## 4H-SiC, Rh-for-Si substitution, 4H polytype, charge +1, on the Si site with 4 C at 1.89 to 1.90 Å, atom: Rh with 4 C at 1.97 to 2.00 Å, part of the defect
r2SCAN meta-GGA results
ground-state Bader charge of Rh: 0.55 e

## amorphous Si3N4 with 4.3 NH2 and 4.3 NH per nm², etch step (*N)3Si(NH2) + HCl(g) → (*N)3SiCl + NH3(g) (HCl replacing NH2), at the Si that starts bonded to N at 1.72, N at 1.75, N at 1.77 and N at 1.77 Å, whose 1.72 Å bond breaks, 1.16 nm² cell
rev-vdW-DF2//r2SCAN+rVV10 results
remark: not checked against measurements; a proton is already shared or passed in the adsorbed state; one patch of a glass that a learned potential made; one site of one small amorphous model; the surface is metastable, as it has a lower form
adsorption energy E_ads before reaction (negative = exothermic): -1.30 eV